Calculated properties

Formula; Symmetry; Theory; ΔH_f [eV per atom]; measured
Sn2SeS; Pmn21, No. 31; r2SCAN+rVV10; -0.50; -
GaSiBr3; P21/m, No. 11; r2SCAN+rVV10; -0.68; -
RbLi3TiO4; P-1, No. 2; r²SCAN; -2.48; -
fluorite-type NbH2; Fm-3m; r²SCAN; -0.27; -
ZnBe2N2; P42/nmc, No. 137; r2SCANh; -0.84; -
Tl2CN2; C2/m, No. 12; r2SCAN+rVV10; 0.06; -
Pt2SeBr2; I-4m2, No. 119; r2SCAN+D4; -0.35; -
Na2HfO3; C2/c; r²SCAN; -2.85; -
Sc2CdGa; Fm-3m; r²SCAN; -0.48; -
TaNbN2; Imm2, No. 44; r²SCAN; -1.32; -
Rb2SnO2F2; I4/mmm, No. 139; r2SCAN+rVV10; -2.43; -
CrVF4; C2/m, No. 12; r2SCAN+rVV10; -2.87; -
Li4Ba3Cu2S6; I4/mmm; r²SCAN; -1.61; -
TlAgMg2F6; Fm-3m, No. 225; r²SCAN; -2.91; -
LiTi5Sb3; P63/mcm, No. 193; r²SCAN; -0.48; -
NaPO3; P21/c, No. 14; r²SCAN; -2.38; (NaPO3)3 (Pnma): formation enthalpy = -873 kcal/mol (298 K)
Bi2S2BrCl; Pmm2, No. 25; vdW-DF3-opt2; -0.63; -
CuCd2AlTe4; I-4, No. 82; r²SCAN; -0.49; -
NaCuNb2S4; P2/m; r²SCAN; -1.20; -
antifluorite Mg2Pb; -; r2SCAN+rVV10; -0.16; formation enthalpy = -52.72 kJ/mol (antifluorite, 300 K)
Li2CuGa; P4/nmm; r²SCAN; -0.16; -
Hf6SiAs2; P-62m, No. 189; r²SCAN; -0.84; -
LuHfHO3; R3m, No. 160; r²SCAN; -3.08; -
hexagonal CoO; -; r2SCAN+U+rVV10; -1.19; CoO (cubic, Fm-3m): formation enthalpy = -1.233 eV/atom (298.15 K)
Al2O3; P-31c, No. 163; HSE; -3.06; Al2O3 (corundum, R-3c): formation enthalpy = -1675 kJ/mol (298 K)
CeV2O7; Cmc21, No. 36; r2SCAN+U; -2.67; -
LuYN2; P4/mmm, No. 123; r2SCAN+rVV10; -2.08; -
P4S10; R3, No. 146; r2SCAN+D4; -0.18; P2S5 (P-1): formation enthalpy = -186 kJ/mol, or -0.275 eV/atom
LiPd2H2; I4/mmm, No. 139; r²SCAN; -0.28; -
AcTeI; P4/nmm, No. 129; r2SCAN+rVV10; -1.78; -
CsNa2BP2; I4/mmm, No. 139; r2SCAN+rVV10; -0.53; -
LaPt; Pnma; GGA-PBE; -1.16; LaPt (Cmcm): formation enthalpy = -199 kJ/mol (298 K, high temperature calorimetry)